crystal, symmetry, system, functional, remark, result
ZnGaInO₄, P2/m, "N dopant on an O site complexed with an Al dopant on a Zn site, Ga and Zn ordered in rows, charge 0, on the O site with 2 Ga at 1.89 to 1.90 Å and 2 Zn at 1.99 to 2.34 Å, atom: Ga with 1 N at 1.89 Å and 3 O at 1.89 to 1.90 Å, 1.9 Å from the defect", r2SCAN, -, ground-state Bader charge of Ga 1.81 e; Ga Bader charge variation ΔQ with respect to the perfect lattice -0.12 e
β-Ga₂O₃, C2/m, "O self-interstitial complexed with a Sn dopant on a Ga site, charge -1, on the O site with 3 Ga at 1.84 to 1.94 Å and the Ga site with 6 O at 1.94 to 2.07 Å, atom: Ga with 5 O at 1.86 to 1.96 Å, 2.0 Å from the defect", r2SCAN, -, ground-state Bader charge of Ga 1.95 e; Ga Bader charge variation ΔQ with respect to the perfect lattice 0.04 e
Cu, Fm3̄m, Ga_Cu at the (111) intrinsic stacking fault, r2SCAN, -, "Bader charge of Ga at the site nearest the fault plane 0.27 e; dNN(Ga), site closest to fault plane 2.545 Å; net atomic charge of Ga from Bader analysis, far from the fault 0.27 e; shortest bond length of Ga in the bulk-like region away from the fault 2.545 Å; relaxation volume far from the fault 2.9 Å³"
an extra Ga atom in amorphous InGaZnO4, -, "charge +3, mean over cells", r2SCAN, a learned potential made the glass, QTAIM charge of Ga at the start of migration 1.93 e; total magnetic moment in the initial state of migration 0 Bohr magnetons; distance from Ga to its nearest atom at the start of migration 1.81 Å; strain energy of the glass in the initial state of migration 5.36 eV
"bare Si(100), with buckled dimers (p(2×2))", -, "Ga atom (bonded to 3 C, and to Si of the surface) of intact adsorbed GaMe3, coverage 0.85 per nm²", r²SCAN on r²SCAN+rVV10 geometries, "at best metastable, as a reacted form is lower", ground-state Bader charge of Ga 1.15 e; Bader charge of Ga with the core hole (hole charge included) 1.32 e; increase in the adsorbate's Bader electron population with the core hole (an overestimate of the charge transfer) 0.37
Al₃Ti, I4/mmm, "Ga diffusing by the vacancy mechanism, substitutional on the Al site, paired with V_Al", r2SCAN, -, Bader charge on Ga at the saddle point -1.12 e; local magnetic moment on Ga in the transition state 0.0 Bohr magnetons; defect relaxation volume in the saddle-point configuration -1.9 Å³; d_min(Ga-Al) at the TS 2.67 Å; d_min(Ga-Ti) at the TS 2.83 Å
bare GaN(10-10), -, "surface Ga atom (bonded to 3 N, and to N of the adsorbate; 0.1 Å below the adsorbate-free surface's top heavy atom) beside intact adsorbed aniline, coverage 1.01 per nm²", r²SCAN on r²SCAN+rVV10 geometries, -, ground-state Bader charge of Ga 1.59 e; Bader charge of Ga with the core hole (hole charge included) 1.91 e
gallium interstitial in amorphous AlN, -, "charge state +2, averaged over the lowest-energy site in each cell", r2SCAN, a learned potential made the glass; charge or spin leaves the guest in some cells, Bader charge on the Ga atom 1.15 e; spin moment of the whole cell (N↑ − N↓) 1 Bohr magnetons
excess Ga atom dissolved in porous OSG (SiCOH) at two methyl groups per three Si, -, "charge q = +1, average of all cells", r2SCAN, the glass is a bond-switching model, QTAIM charge of Ga at the start of migration 0.83 e; total magnetic moment in the initial state of migration 0 Bohr magnetons; distance from Ga to its nearest atom at the start of migration 2.30 Å; strain energy of the glass in the initial state of migration 0.53 eV
clean monoclinic HfO₂(1̄11) surface, -, "Ga atom (bonded to 3 C, and to O of the surface) of intact adsorbed GaMe3, θ = 0.76 nm⁻²", r²SCAN on r²SCAN+rVV10 geometries, -, ground-state Bader charge of Ga 1.40 e; Bader charge of Ga with the core hole (hole charge included) 1.69 e; increase in the adsorbate's Bader electron population with the core hole (an overestimate of the charge transfer) 0.19
zinc-blende GaAs, F-43m, "O on As's site next to Si on Ga's site, charge 0", r2SCAN, -, net Bader charge of one gallium atom located 2.4 Å from the centre of the defect 0.93 e; mean Bader charge on 2 Ga atoms at 2.9 Å from the defect centre 0.52 e; mean Bader charge on 2 As atoms at 3.1 Å from the defect centre -0.81 e; net Bader charge of one arsenic atom located 3.2 Å from the centre of the defect -0.73 e; mean Bader charge on 4 As atoms at 3.9 Å from the defect centre -0.66 e; mean Bader charge on 2 Ga atoms at 4.0 Å from the defect centre 0.66 e
Ge, P6₃/mmc, "Ge-site Ga substitution at the I3 (T2) fault lying in the (0001) plane, q = -1", r²SCAN (VASP), -, "Bader charge of Ga at the site nearest the fault plane 0.3 e; minimum Ga–Ge separation for the site nearest the fault plane 2.423 Å; distance of the Ga atom from its nominal position when occupying the site nearest the fault plane 0.00 Å; net atomic charge of Ga from Bader analysis, far from the fault 0.3 e; smallest gallium–germanium separation well away from the fault 2.425 Å; Ga off-site displacement (far from the fault plane) 0.00 Å"